Simulation summary

| Formula | Space group | Case | Method | Remark | Result |
|---|---|---|---|---|---|
| Cd1 Hg1 Te2 | I-42d | - | GGA-PBEsol | - | elastic stiffness constant C44 19.98 GPa; isotropic Poisson ratio (VRH) 0.349; longitudinal wave velocity of the polycrystalline aggregate 2.963 km s⁻¹; shear sound speed (polycrystalline) 1.425 km s⁻¹; Debye temperature from elastic wave velocities 146.7 K |
| AuCaBi | F-43m | - | r2SCAN-L | - | calculated bandgap 0.00 eV |
| Au1 Cs1 F6 Rb1 | Cm | - | HSE06 | - | volume 19.1 Å³/atom |
| Pt2 Rh1 Sc1 | P4/mmm | -1% uniaxial strain along [100] | PET-OMat-S (machine-learned potential) | - | volume 15.7 Å³/atom |
| CuHg2AlS4 | I-42m | - | r2SCANh+SOC | - | calculated bandgap 1.28 eV |
| Cd2 S5 Te2 Zn5 | R3m | - | r²SCAN | without LO-TO splitting | maximum zone-center phonon frequency (no LO-TO splitting) 331 cm-1 |
| Rb4 Se1 Te1 | P4/mmm | - | GGA-PBEsol | - | formation energy from the elements -1.01 eV per atom |
| C3 Ge4 Si1 | P3m1 | - | GGA-PBEsol | - | density of states within about 0.2 eV of the Fermi energy 0.167 states/eV per atom |
| B1 P1 Ti2 | P63/mmc | - | revTPSS | - | formation energy from the elements -0.89 eV per atom |
| Mo2 S3 Se1 | P3m1 | - | HSE06+D3(BJ) | - | calculated min. direct gap 1.708 eV |
| Cu5 Se1 Zn1 | P4/mmm | - | HSE06 | - | density of states within about 0.2 eV of the Fermi energy 0.244 states/eV per atom |
| Cd1 Se1 Te3 Zn3 | Amm2 | +0.5% biaxial strain in the (010) plane | LDA | - | E_strained − E_unstrained 0.415 meV/atom; average in-plane stress (tensile positive) 0.490 GPa |
| As1 Au2 Ca2 P1 | Cm | - | HISS | - | calculated bandgap 0.00 eV |
| Li2TlPO4 | I-42m | -1.5% uniaxial strain along [100], other dimensions held | HSE06 | - | calculated bandgap 4.46 eV |
| As1 Ba4 I5 | C2/m | - | rev-vdW-DF2 | - | volume 48.7 Å³/atom |
| Mo1 Si8 Ta1 W2 | Pmmm | - | GGA-PBEsol | - | density of states within about 0.4 eV of the Fermi energy 0.215 states/eV per atom; polycrystalline shear modulus in the Voigt-Reuss-Hill approximation 177.9 GPa; Hill-averaged Young's modulus 419.8 GPa; isotropic Poisson ratio (VRH) 0.180; longitudinal wave velocity of the polycrystalline aggregate 7.173 km s⁻¹; shear sound speed (polycrystalline) 4.481 km s⁻¹ |